DFT results

Q: What does WC give for Mg2Pd5Pt7Sc2 in I-42m, no. 121 (remark: doubtful: it includes the strain energy of another functional's geometry)?
A: The enthalpy of mixing ΔH_mix from the P4/mmm end members MgScPd6 and MgScPt6 is -5.377 meV per atom.